MgPd₂Al₂ (No. 127) / DFT-r2SCAN / width of the hyperbolic region: 0.00 eV / average interband contribution to Im(ε) in the 800–2500 nm range: 24
RbMnTe₂ (No. 119) / r2SCAN+rVV10 / width of the hyperbolic region: 0.00 eV / average interband contribution to Im(ε) in the 800–2500 nm range: 6.0